* Ag4InBi in F-43m, Pb substituting for In, 1 in 4: r²SCAN theoretical gap between the highest occupied and lowest unoccupied levels 0.000 eV